Q: What does WC give for Cs4Br2IClF4 in Amm2 (remark: doubtful: it includes the strain energy of another functional's geometry)?
A: The energy of mixing from Cs2BrClF2 and Cs2BrIF2 in the I4mm structure is 6.509 meV/atom.